Computed values

Zr3Si4Se (I-4m2) by r2SCAN => modulus of rigidity (G) 90 GPa, E-modulus 218 GPa
In3Gd12PbO24 (R-3) by r2SCAN => E_f -3.19 eV/atom
In3YO6 (Ia-3) by the study of doping limits (r2SCAN, against HSE06's band edges) => p-type dopability limit above the valence band edge 1.02 eV, upper limit of the Fermi level under n-type doping, measured down from the CBM -1.42 eV
Ti32CuN28 (R32) by r2SCAN => E_f -1.79 eV/atom
Nb2Ni5Na4O12 (P2) by r2SCAN+U => density 5.10 g/cm^3, decomposition energy ΔE_d (compound minus competing phases) 91 meV per atom
Ni16Mo2Ta4Ge7 (I4/mmm) by r2SCAN => net spin moment 0.00 μB/atom
Ni21Cd5In9Sb7 (P-6) by r2SCAN (remark: the magnetic order is undecided) => maximum local moment m_max 0.11 Bohr magnetons, net magnetization 0.03 T, magnitude of the spin polarisation of the Fermi-level density of states 18 %
Li12PtMo5O24 (P1), (101) surface by r2SCAN (remark: may be polar) => surface energy γ 0.51 J/m2